Mg2InN (Cmcm) by DFT (r2SCAN) => N quadrupolar coupling constant C_Q (absolute value) 0.968 MHz, highest zero-field quadrupole resonance frequency of the N nuclei 0.789 MHz
CsTlTiCl6 (P312) by r2SCAN+rVV10 => Cl quadrupolar coupling constant C_Q (absolute value) 16.2 MHz, highest zero-field quadrupole resonance frequency of the Cl nuclei 8.30 MHz
Cs2Al2O(OH)6 (Aea2) by DFT (r2SCAN) => Al quadrupolar coupling constant C_Q (absolute value) 4.33 MHz, highest zero-field quadrupole resonance frequency of the Al nuclei 1.26 MHz
MoCoPt6 (C2/m) by DFT (r2SCAN) => Co quadrupolar coupling constant C_Q (absolute value) 34.2 MHz, highest zero-field quadrupole resonance frequency of the Co nuclei 7.23 MHz
La2MgSn8 (P4/mmm) by DFT (r2SCAN) => Mg quadrupolar coupling constant C_Q (absolute value) 0.758 MHz, highest zero-field quadrupole resonance frequency of the Mg nuclei 0.227 MHz
C13H12ClNO3S (P-1) by r2SCAN+rVV10 => S quadrupolar coupling constant C_Q (absolute value) 7.59 MHz, highest zero-field quadrupole resonance frequency of the S nuclei 3.82 MHz, electric field gradient V_zz at Cl 34.7 ×10²¹ V/m², η of the EFG at Cl 0.09, Cl quadrupolar coupling constant C_Q (absolute value) 68.6 MHz, highest zero-field quadrupole resonance frequency of the Cl nuclei 34.4 MHz
Sr2ScPd4Ge3 (P-4m2) by DFT (r2SCAN) => Sc quadrupolar coupling constant C_Q (absolute value) 16.0 MHz, highest zero-field quadrupole resonance frequency of the Sc nuclei 3.44 MHz
NaPdGaO4 (Imma) by DFT (r2SCAN) => Ga quadrupolar coupling constant C_Q (absolute value) 23.1 MHz, highest zero-field quadrupole resonance frequency of the Ga nuclei 13.2 MHz
MnTiSe3 (P21/m) by r2SCAN+rVV10 => Ti quadrupolar coupling constant C_Q (absolute value) 4.64 MHz, highest zero-field quadrupole resonance frequency of the Ti nuclei 0.963 MHz
Co2Ni3Pd (R-3m) by DFT (r2SCAN) => Pd quadrupolar coupling constant C_Q (absolute value) 2.43 MHz, highest zero-field quadrupole resonance frequency of the Pd nuclei 0.730 MHz
Li2EuGeO2S2 (C2) by DFT (r2SCAN) => S quadrupolar coupling constant C_Q (absolute value) 21.9 MHz, highest zero-field quadrupole resonance frequency of the S nuclei 11.0 MHz
Ru2IrGa4 (I4/mmm) by DFT (r2SCAN) => Ga quadrupolar coupling constant C_Q (absolute value) 41.8 MHz, highest zero-field quadrupole resonance frequency of the Ga nuclei 20.9 MHz
La2Cu2Zn (Cmmm) by DFT (r2SCAN) => Cu quadrupolar coupling constant C_Q (absolute value) 29.3 MHz, highest zero-field quadrupole resonance frequency of the Cu nuclei 15.0 MHz, electric field gradient V_zz at Zn -3.00 ×10²¹ V/m², η of the EFG at Zn 0.40, Zn quadrupolar coupling constant C_Q (absolute value) 8.84 MHz, highest zero-field quadrupole resonance frequency of the Zn nuclei 2.58 MHz
MoAs (P-6m2) by DFT (r2SCAN) => As quadrupolar coupling constant C_Q (absolute value) 12.6 MHz, highest zero-field quadrupole resonance frequency of the As nuclei 6.31 MHz
Ba4N2ClF (R-3m) by r2SCAN+rVV10 => Cl quadrupolar coupling constant C_Q (absolute value) 2.81 MHz, highest zero-field quadrupole resonance frequency of the Cl nuclei 1.41 MHz, electric field gradient V_zz at F -0.51 ×10²¹ V/m², η of the EFG at F 0.00
BaBiO(BO3) (C2/m) by DFT (r2SCAN) => Bi quadrupolar coupling constant C_Q (absolute value) 886 MHz, highest zero-field quadrupole resonance frequency of the Bi nuclei 146 MHz, electric field gradient V_zz at B 3.07 ×10²¹ V/m², η of the EFG at B 0.00, B quadrupolar coupling constant C_Q (absolute value) 3.01 MHz, highest zero-field quadrupole resonance frequency of the B nuclei 1.51 MHz
CaMnSiO4(OH) (P212121) by r2SCAN+U => Mn quadrupolar coupling constant C_Q (absolute value) 7.54 MHz, highest zero-field quadrupole resonance frequency of the Mn nuclei 2.01 MHz, electric field gradient V_zz at H 1.99 ×10²¹ V/m², η of the EFG at H 0.02, H quadrupolar coupling constant C_Q (absolute value) 0.137 MHz, highest zero-field quadrupole resonance frequency of the H nuclei 0.104 MHz
BaInTaO5 (C2/c) by DFT (r2SCAN) => In quadrupolar coupling constant C_Q (absolute value) 73.1 MHz, highest zero-field quadrupole resonance frequency of the In nuclei 11.9 MHz, electric field gradient V_zz at Ta 6.00 ×10²¹ V/m², η of the EFG at Ta 0.36, Ta quadrupolar coupling constant C_Q (absolute value) 460 MHz, highest zero-field quadrupole resonance frequency of the Ta nuclei 97.3 MHz
CaHgO2 (R-3m) by DFT (r2SCAN) => O quadrupolar coupling constant C_Q (absolute value) 8.29 MHz, highest zero-field quadrupole resonance frequency of the O nuclei 2.49 MHz
Zn3BeO4 (I-42m) by DFT (r2SCAN) => O quadrupolar coupling constant C_Q (absolute value) 0.339 MHz, highest zero-field quadrupole resonance frequency of the O nuclei 0.091 MHz
MnP-type NiGe by DFT (r2SCAN) => Ge quadrupolar coupling constant C_Q (absolute value) 30.1 MHz, highest zero-field quadrupole resonance frequency of the Ge nuclei 4.68 MHz
EuNi2Ga3 (Cmcm) by DFT (r2SCAN) => Ni quadrupolar coupling constant C_Q (absolute value) 6.66 MHz, highest zero-field quadrupole resonance frequency of the Ni nuclei 3.60 MHz
Cs2RbSnSb2 (Ibam) by r2SCAN+rVV10 => Rb quadrupolar coupling constant C_Q (absolute value) 18.6 MHz, highest zero-field quadrupole resonance frequency of the Rb nuclei 9.42 MHz, electric field gradient V_zz at Sn -0.41 ×10²¹ V/m², η of the EFG at Sn 0.74, electric field gradient V_zz at Sb -29.5 ×10²¹ V/m², η of the EFG at Sb 0.59
Ca6Tc2N6H (R-3) by DFT (r2SCAN) => Tc quadrupolar coupling constant C_Q (absolute value) 21.0 MHz, highest zero-field quadrupole resonance frequency of the Tc nuclei 3.49 MHz, electric field gradient V_zz at N -1.37 ×10²¹ V/m², η of the EFG at N 0.38, N quadrupolar coupling constant C_Q (absolute value) 0.678 MHz, highest zero-field quadrupole resonance frequency of the N nuclei 0.573 MHz